PBEsol, with HSE06's band energies predicts that TbBiO3 in R3c has a weighted electron mobility μ(m*_DOS/m_e)^(3/2) of 42 cm2/V·s and an electron mobility along the c axis of 25 cm2/V·s.
PBEsol, with HSE06's band energies predicts that CdInAlTe4 in I-4, tetragonal has a weighted electron mobility μ(m*_DOS/m_e)^(3/2) of 62 cm2/V·s and a mobility of electrons along the unique axis c of a uniaxial crystal of 87 cm2/V·s.
PBEsol, with HSE06's band energies predicts that 1T-tin diselenide in P-3m1, trigonal has a weighted electron mobility μ(m*_DOS/m_e)^(3/2) of 190 cm2/V·s and a mobility of electrons along the unique axis c of a uniaxial crystal of 190 cm2/V·s.
PBEsol, with HSE06's band energies gives WSe2 in P63/mmc a weighted electron mobility μ(m*_DOS/m_e)^(3/2) of 540 cm2/V·s and a mobility of electrons along the unique axis c of a uniaxial crystal of 390 cm2/V·s.
PBEsol, with HSE06's band energies predicts that tetragonal platinum(II) sulfide has a weighted electron mobility μ(m*_DOS/m_e)^(3/2) of 340 cm2/V·s, a hole weighted mobility μ_w (mobility × DOS mass^(3/2)) of 250 cm2/V·s, an in-plane hole mobility (ab plane of a tetragonal, trigonal or hexagonal crystal) of 440 cm2/V·s, a mobility of electrons along the unique axis c of a uniaxial crystal of 580 cm2/V·s and an ambipolar mobility of 370 cm2/V·s.
PBEsol, with HSE06's band energies gives 4H-silicon carbide a weighted electron mobility μ(m*_DOS/m_e)^(3/2) of 820 cm2/V·s and an electron mobility along the c axis of 1400 cm2/V·s.